Within r2SCAN, the (11-20) surface of Ti2GaN (R3m) (5.9 Å film) is found to have a ⟨dNN⟩ of 2.144 Å, a film thickness measured between the outermost atomic centers of 4.408 Å and a minimum distance between any two atoms of 1.915 Å.